{"formula": "•C≡C3 dangling-bond defect centered on a top-layer Si site near the SiO2/4H-SiC{0001} interface (model 4)", "case": "1.1 Å into the 4H-SiC from interface 1, the Si face, (0001), of 4H-SiC against SiO2", "xc": "HSE06 hybrid DFT", "remark": "one site in one model; one charge is only metastable; this method failed its lab check", "trap energy E_T − E_V for the 0/-1 transition, with E_V of 4H-SiC [eV]": 3.35, "0/-1 transition level below the CBM of 4H-SiC [eV]": -0.22, "(0/-1) charge transition level above the a-SiO2 VBM [eV]": 5.87, "trap depth below the conduction band of amorphous SiO2, 0/-1 transition [eV]": 1.60}